the RPA on formation and cohesion (on r²SCAN's orbitals) predicts that C15 CaNi2 in Fd-3m has a formation energy from exact exchange plus RPA correlation (EXX+RPA) of -0.10 eV per atom and a cohesive energy E_coh from ACFDT-RPA of 3.46 eV per atom.